Simulation summary

With r2SCAN, we obtain for the Fe-Ni compound FeNi6 (space group No. 139) an electronic DOS in a window of about ±0.4 eV centered on the Fermi energy of 0.996 states/eV per atom, a spin polarization around the Fermi energy of -73.00 % and a maximum local spin moment of 2.872 μB.

Calculations on LaPd5Ge2 (space group C2/m) with r2SCAN+rVV10 yield an electronic DOS in a window of about ±0.4 eV centered on the Fermi energy of 0.465 states/eV per atom.

Calculations on a Rh_{Ge} center in hafnium germanide (Hf3Ge2) (space group No. 127) (1 in 12) with r2SCAN yield an electronic DOS in a window of about ±0.4 eV centered on the Fermi energy of 0.644 states/eV per atom.

Calculations on GaAl3N2As2 (space group P3m1) with vdW-DF-cx yield an electronic DOS in a window of about ±0.4 eV centered on the Fermi energy of 0.110 states/eV per atom.

With HSE06, we obtain for a Ge_{Ga} center in Ta-Cu-Ga compound TaCuGa2 (space group No. 123) (1 in 16) an electronic DOS in a window of about ±0.4 eV centered on the Fermi energy of 0.197 states/eV per atom.

With r2SCAN, we obtain for the Sc-Zr-In compound Sc5ZrIn4 (space group No. 123) an electronic DOS in a window of about ±0.4 eV centered on the Fermi energy of 0.792 states/eV per atom.

With HSE06, we obtain for Y6GaAs2Se3 (space group No. 12) an electronic DOS in a window of about ±0.4 eV centered on the Fermi energy of 0.240 states/eV per atom.

With LDA, we obtain for a Zr_{Si}^{0} center (14-fold site) in ZrTiGeSi3 (space group No. 20) (36-atom cell) an electronic DOS in a window of about ±0.4 eV centered on the Fermi energy of 0.428 states/eV per atom.